First-principles data

r²SCAN molecular dynamics run on Si0.5Ge0.5(100)-(2×1) with one H per dimer atom and 1.6 Cl per nm² substituted for H, recoil ejection of Cl from the surface, 1.22 nm² slab at 0 K, outermost Cl with 1 bond to substrate Si, launched at 4.993 eV along the outward normal, single run finished: F_restoring on Cl at t = 10.19 fs = 2.50 eV/Å, F_restoring on Cl at t = 22.5 fs = 2.24 eV/Å, F_restoring on Cl at t = 35.7 fs = 1.80 eV/Å, F_restoring on Cl at t = 53.3 fs = 1.12 eV/Å, F_restoring on Cl at t = 77.5 fs = 0.42 eV/Å